crystal; symmetry; case; functional; remark; energy relative to the R3 order with 100% unlike pairs [meV/atom]
Mg2LaBiO6; R3; R3 order with 50% unlike pairs; r²SCAN; -; 72.86
rhombohedral Mg2ScWO6; No. 146; R3 chemical order, 25% hetero-pairs; WC; doubtful: it includes the strain energy of another functional's geometry; -3.497
YCr2AlO6; R3; R3 order with 12% unlike pairs; PET-OMat-S+D3(BJ) (machine-learned potential); not the ground state; -1.744
rhombohedral LiSc2BiO6; No. 146; R3 chemical order, 75% hetero-pairs; r2SCAN+D3(BJ); -; -19.55
rhombohedral KScBi2O6; No. 146; R3 chemical order, 25% hetero-pairs; SevenNet-l3i5 (machine-learned potential); -; -12.28
rhombohedral RhFeNi2O6; No. 146; R3 chemical order, 75% hetero-pairs; SevenNet-0 (machine-learned potential); -; 3.957
rhombohedral KYIn2Cl6; No. 146; R3 chemical order, 40% hetero-pairs; r²SCAN; doubtful: a label or description may not fit the structure that was computed; 6.976
Al2PbZrO6; R3; R3 order with 50% unlike pairs; HSE; doubtful: it includes the strain energy of another functional's geometry; 58.66